Computed values

r2SCAN predicts that neutral gallium on the yttrium site (Ga_Y) in GaOY3 (space group #221) (40-atom cell) has an average nearest-neighbor outward relaxation at the defect site of 0.088 Å and a maximum atomic displacement in the host lattice of 0.174 Å.
r2SCAN gives substitutional gallium on the boron site (Ga_B) in nickel monoboride (space group #15) (1 in 16) a density of states within about 0.4 eV of the Fermi energy of 0.435 states/eV per atom.